Calculated properties

formula, symmetry, theory, theoretical bandgap [eV]
LiAg3 intermetallic, "I4/mmm, #139", SCAN, 0.00